Calculated properties

hydrogen at an interstitial site near the junction of orthorhombic-phase HfO2(100) and amorphous Al2O3, 3.5 Å into the amorphous Al2O3 from interface 1, bonded to 1 O at charge +1, bonded to 2 Al at charge -1, Fermi level at the VBM of orthorhombic HfO2, against H2 molecules
functional: HISS
remark: one site in one model; not checked against measurements
E_form(q = 0): 2.62 eV
E_form(q = -1): 5.67 eV

CH3O adsorbed on Mo(321) precovered with 5.4 I per nm², 1.11 nm² cell
functional: optB88-vdW//rev-vdW-DF2
remark: the same calculation in rev-vdW-DF2 missed its lab check on clean surfaces
formation energy relative to CH4(g), H2O(g) and H2(g): -0.17 eV
shift in adsorption energy vs. the clean surface (positive if weaker): 0.76 eV